DFT results

ordered W0.5Mo0.5O3(001) slab [P21/c, No. 14] by r²SCAN => E_surf 0.35 J m⁻²
zinc carbodiimide(116) slab [I-42d, No. 122] by r²SCAN (remark: may be polar) => E_surf 1.51 J m⁻²
Ga2InSc2(110) slab [P4/mbm, No. 127] by r²SCAN => E_surf 1.30 J m⁻²
Nb4Sb3Se4S4(001) slab [P-1, No. 2] by r²SCAN+rVV10 => E_surf 0.21 J m⁻²
YCa5Ge3(051) slab [Imm2, No. 44] by r²SCAN => E_surf 0.69 J m⁻²
Rh2ZrMg(110) slab [Fm-3m, No. 225] by r²SCAN => E_surf 1.89 J m⁻²
Al2Be11Si11P24(001) slab [C2, No. 5] by r²SCAN => E_surf 1.14 J m⁻²
KNa11BiNb3O16 [P1], (11-1) surface by r²SCAN => E_surf 0.48 J m⁻²
WKO3(10-11) slab [P63/mmc, No. 194] by r²SCAN+rVV10 => E_surf 1.22 J m⁻²
BeTi3Ge4Sb2(001) slab [P4/nmm, No. 129] by r²SCAN => E_surf 0.89 J m⁻²
Cs2Te2(010) slab [Pbam, No. 55] by r²SCAN+rVV10 => E_surf 0.22 J m⁻²
RaB2O4(01-12) slab [R3c, No. 161] by r²SCAN+rVV10 => E_surf 0.57 J m⁻²
Pt8CuAg15 [Cm], (20-1) surface by r²SCAN+rVV10 => E_surf 1.51 J m⁻²
Sn8TlLi6Br24(110) slab [C2, No. 5] by r²SCAN (remark: perhaps lowered by a distortion) => E_surf 0.07 J m⁻²
RuPtP8F24(101) slab [C2, No. 5] by r²SCAN+rVV10 (remark: perhaps lowered by a distortion) => E_surf 0.09 J m⁻²
rutile vanadium(IV) oxide(110) slab [P42/mnm, No. 136] by r²SCAN => E_surf 0.33 J m⁻²